Simulation summary

[PBE+D3(BJ)] Zr2N2ClBr (Pmm2): min. optical phonon freq. at Γ (imag. as negative) = 55.68 cm-1, orientationally averaged electronic relative permittivity ε_r,∞ = 5.629
[MS2] half-Heusler SnNiZr (F-43m): min. optical phonon freq. at Γ (imag. as negative) = 201.5 cm-1
[PET-OMat-S (machine-learned potential)] dhcp Al (P63/mmc), (0001) biaxial strain, ε = +3%: min. optical phonon freq. at Γ (imag. as negative) = 85.30 cm-1
[DFT (PBE)] cubic double perovskite NbYBa2O6, (110) biaxial strain, ε_∥ = +1.5%, ε_⊥ = 0: min. optical phonon freq. at Γ (imag. as negative) = -78.93 cm-1, orientationally averaged electronic relative permittivity ε_r,∞ = 4.796, direction-averaged n(0) = 2.190